D011 nickel trialuminide by BEEF-vdW → density of states within about 0.4 eV of the Fermi level 0.288 states/eV per atom